Calculated properties

- ordered Ga0.5Al0.5As (P3m1, No. 156), +0.5% equibiaxial strain in (0001): PBEsol energy relative to the unstrained cell 0.516 meV/atom, mean in-plane stress, positive in tension 0.801 GPa